1. SrCaCo(PO4)2 [P-1]: r²SCAN+U rms displacement of O along the a axis at 298 K 0.104 Å, rms vibrational amplitude of O in the b direction at 298 K 0.098 Å, O c-axis RMS displacement at 298 K 0.098 Å
2. Cs2LiLa(BO3)2 [Pbcm]: r²SCAN rms displacement of Cs along the a axis at 298 K 0.165 Å, rms vibrational amplitude of Cs in the b direction at 298 K 0.113 Å, Cs c-axis RMS displacement at 298 K 0.140 Å, rms displacement of Li along the a axis at 298 K 0.103 Å, rms vibrational amplitude of Li in the b direction at 298 K 0.128 Å, Li c-axis RMS displacement at 298 K 0.110 Å